ωB97X-D3(BJ) predicts that the gas-phase oxidative addition NbCp(CO)3 + H2O → NbHCp(OH)(CO)3 has a d(O–H) of the broken bond in the product of 2.48 angstrom, a BO_Mayer(O–H) of the broken bond in the product of 0.00, a length of the newly formed Nb–O bond in the product of 2.03 angstrom, a Mayer bond index for the Nb-O bond formed in the product of 0.91, a length of the newly formed Nb–H bond in the product of 1.80 angstrom and a Mayer bond index for the Nb-H bond formed in the product of 0.91.